Crystal	Symmetry	Theory	Result
CsTlPb2F6	R3	GGA-PBE	lattice parameter a 6.897 Å; lattice constant c 16.41 Å; calculated density 6.380 g/cm³; average distance from each atom to its closest neighbor 2.508 Å
Be	P6₃/mmc	AM05	electronic DOS in a window of about ±0.2 eV centered on the Fermi energy 0.066 states/eV per atom